compound, case, method, remark, result
amorphous Al2O3 with 7.2×10¹⁴ OH/cm², "MoCl5 adsorbed on a full inhibitor layer of acetic acid (bound by AcOH + OH* → C2H3O2* + H2O; 5.4 per nm²), less one molecule per cell,, cell footprint 1.11 nm²", transition-state theory on r2SCAN+rVV10, not checked against measurements; one patch of a glass that a learned potential made; the reference layer relaxed to a lower form; the slab has a lower form; with estimated vibrations, kB T² d ln k_des/dT for molecular desorption at 400 °C 1.16 eV; log10 of the pre-exponential factor for molecular desorption in s⁻¹ at 400 °C 19.4; log10 of the molecular desorption rate constant in s⁻¹ at 250 °C 8.2; log10 of the molecular desorption rate constant in s⁻¹ at 400 °C 10.7; log10 of the molecular desorption rate constant in s⁻¹ at 550 °C 12.3
amorphous Si3N4 with 4.3 NH2 and 4.3 NH per nm², "MoCl5 adsorbed on a full inhibitor layer of 1,2,4-triazole (bound by triazole + NH2* → C2H2N3* + NH3; 3.4 per nm²), 1.16 nm² cell", transition-state theory on optB88-vdW//r2SCAN+rVV10, not checked against measurements; one patch of a glass that a learned potential made; the slab has a lower form; with estimated vibrations, kB T² d ln k_des/dT for molecular desorption at 400 °C 1.52 eV; log10 of the molecular desorption rate constant in s⁻¹ at 250 °C 4.4; log10 of the molecular desorption rate constant in s⁻¹ at 400 °C 7.7; log10 of the molecular desorption rate constant in s⁻¹ at 550 °C 9.7